orthorhombic Ge1 Nb1 Pt1 (space group Pnma, #62), geometry optimized at the r²SCAN level, axis convention b < a < c
functional: r2SCAN
G/A (ballistic) across (111): 0.357 ×10¹⁵ S/m²

amorphous InGaZnO4 of low density (5.24 g/cm³), O atom (bonded to 1 In and 2 Ga; 3.80 Å from the defect) at an O vacancy holding one H (charge -1; as H on metal; the missing O was bonded to 2 Ga and 2 Zn; nearest metals Ga at 1.8 Å, Zn at 2.5 Å, Ga at 2.9 Å, In at 3.3 Å and Zn at 3.5 Å)
functional: HSE06 on r²SCAN geometries
remark: such values missed their lab check; a learned potential made the glass; it may ionize in a larger cell; metals trap two of the electrons, and in HSE06 such forms are almost never as stable as charge +1; includes a lasting rearrangement of the glass
¹⁷O quadrupolar coupling constant C_Q: 5.50 MHz

zircon-type hafnium orthosilicate, N on the O site, charge state +3, total spin 1, approximate point group C1
functional: r²SCAN on HSE06 geometries
remark: such values missed their lab check; this charge is never the stable one; a lower, rearranged state exists; not corrected for spin contamination
DSS: 46243 MHz
absolute value of the rhombic ZFS parameter E (spin-spin part): 560 MHz

hydrogenated amorphous silicon carbide (a-SiC:H, 42 at.% H, Si40C44H60 cell), reaction Si-Si + H2 → Si-H + H-Si of one molecule with one Si-Si bond, at one 2.28 Å bond picked as typical, with the attacked Si bonded to 2 C and 2 Si, and the leaving Si to 3 C and 1 Si at angles of 103°, 112° and 117° to the bond, in the product
functional: r²SCAN+rVV10
remark: the glass is a bond-switching model
Bader charge on Si at the site of attack: 2.17 e
Bader effective charge of the departing Si atom: 2.70 e
Bader charge of the molecule-derived attacking H: -0.67 e
Bader charge q(H) of the transferred atom: -0.70 e

insertion reaction WF6 + SiH2 → W(SiH2F)F5 in the gas phase
functional: transition-state theory with Eckart tunneling on ωB97M-V//ωB97X-D3(BJ)
remark: this method missed its lab check on rates; may be far slower at low pressure
log10 of the bimolecular rate constant in cm³/(molecule·s) at 100 °C (high-pressure limit): -14.7
log10 of the bimolecular rate constant in cm³/(molecule·s) at 200 °C (high-pressure limit): -14.2
log10 of the bimolecular rate constant in cm³/(molecule·s) at 300 °C (high-pressure limit): -13.8
log10 of the bimolecular rate constant in cm³/(molecule·s) at 400 °C (high-pressure limit): -13.6

gas-phase reaction Al(N(CH3)2)2(MeCp) → AlH(N(CH3)2)(MeCp) + CH3NCH2
functional: r²SCAN-D4//PBE0-D3(BJ)
remark: the same calculation in ωB97M-V missed its lab check on main-group barriers
ΔH‡_298 (single step): 161.6 kJ/mol

Zn adatom layer on the (0001) face of ruthenium, surface cell area 1.02 nm²
functional: RPBE//rev-vdW-DF2
remark: not checked against measurements
mean adsorption energy (per adsorbate, negative for favorable adsorption) at a surface density of 1.0 nm⁻²: -1.18 eV
mean adsorption energy (per adsorbate, negative for favorable adsorption) at a surface density of 15.7 nm⁻²: -1.45 eV

cubic CoSi (cobalt monosilicide) (space group P2_13, #198), randomly placed Co atoms on Si sites, defect site fraction 12.0/100 overall, 24% on Si sites, spin-polarized with FM initial guess
functional: PBEsol
average local moment magnitude: 0.34 μB
maximum magnitude of the on-site magnetic moment: 1.63 μB

amorphous In-Ga-Zn oxide (In:Ga:Zn = 3:1:1), In atom (bonded to 5 O; 3.12 Å from the defect) at interstitial H (charge +1; as a hydroxyl; nearest metals In at 2.5 Å, In at 2.8 Å, In at 2.9 Å, In at 3.1 Å and In at 3.1 Å)
functional: HSE06 on r²SCAN geometries
remark: such values missed their lab check, which had only other elements; a learned potential made the glass
indium-115 quadrupolar coupling C_Q: 201 MHz

rebonded SB steps on clean Si(001)-(2×1), reaction SiH3Cl(g) → SiH2Cl* + H* (dissociative adsorption) at two neighbouring rebonded atoms at a step's foot (bare Si and bare Si), 4.73 nm² surface cell
functional: RPBE//r²SCAN+rVV10
remark: not checked against measurements; a structure isn't fully relaxed; its electronic state is in doubt; the steps were kept buckled, though a level form with spins is lower in some methods
reaction energy with the separated reactants as the zero of energy, to the product: -1.70 eV

gas-phase dissociative ionization e⁻ + Hf(NMe2)(OMe) → Hf(NMe2)⁺ + OCH3 + 2 e⁻
functional: PBE0-D3(BJ)//ωB97X-D3(BJ)
remark: not checked against measurements
minimum energy thermochemically required for the reaction at 0 K: 10.86 eV

[TiCl2(H2O)4]+ (solvent: water), octahedrally coordinated, doublet spin state
functional: ωB97M-V/SMD//B3LYP-D4 with no outer waters
Ti IAO atomic charge: 1.26 e
IAO atomic charge averaged over the Cl ligands: -0.53 e
average H2O ligand charge (IAO): 0.20 e
intrinsic atomic orbital (IAO) charge of the most positive hydrogen: 0.445 e
unpaired spin population on the Ti atom: 0.98

Ruddlesden-Popper-type Sr2TiO4, (001) film, -1% epitaxial strain, I4/mmm phase, ideal RP cell axes, a ≤ b
functional: LDA
remark: the same calculation in PBEsol on the r2SCAN+rVV10 structure missed its lab check
optical relative permittivity parallel to a: 5.18
ε^∞_bb: 5.18
high-frequency dielectric constant along c: 4.83

SiO2 on (001) silicon (model 2), O vacancy with added 2 F (charge 0; 0.4 Å into the amorphous SiO2 from the interface; nearest its centre are F at 1.0 Å, F at 1.4 Å and Si at 2.1 Å) in a stack
functional: PBEsol on HSE06 geometries
remark: atoms' shifts narrowly missed their lab check; one small model of the interface
defect-induced initial-state ΔEB(Si 2p) for one atom at a distance of 3.6 Å from the defect center: 0.00 eV
defect-induced initial-state ΔEB(O 1s) for one atom at a distance of 3.6 Å from the defect center: -0.03 eV
initial-state O 1s BE shift due to the defect for the atom with the lower of 2 distinct values 3.8 Å from its center: -0.06 eV
defect-induced ΔEB(O 1s) (initial state, one atom 3.8 Å from the defect center, higher of 2 distinct values there): 0.05 eV
initial-state Si 2p BE shift due to the defect for the atom with the lower of 2 distinct values 3.8 Å from its center: 0.00 eV
defect-induced ΔEB(Si 2p) (initial state, one atom 3.8 Å from the defect center, higher of 2 distinct values there): 0.06 eV

monolayer of MoS2, one impact of a neutral 25 eV He atom, incident along the normal, on a line that passes 1.44 Å from S at the top and 1.89 Å from S at the top, slab at 0 K, depths below the host's highest atom, negative above it
functional: r²SCAN molecular dynamics
remark: one trajectory, not a mean
projectile depth after 0.4 fs: -2.57 Å
projectile depth after 2.3 fs: -1.92 Å
projectile depth after 4.1 fs: -1.27 Å
projectile depth after 6.1 fs: -0.62 Å
projectile depth after 7.3 fs: -0.24 Å
projectile depth after 8.2 fs: 0.02 Å

trigonal Cu2 Li1 P2 Y1 (space group P-3m1, #164), after r2SCAN structural relaxation
functional: r²SCAN+SOC
G/A (ballistic) across (0001): 0.0879 ×10¹⁵ S/m²
G/A (ballistic) across (10-10): 0.0816 ×10¹⁵ S/m²
G/A (ballistic) across (11-20): 0.0810 ×10¹⁵ S/m²
G/A (ballistic) across (10-11): 0.0810 ×10¹⁵ S/m²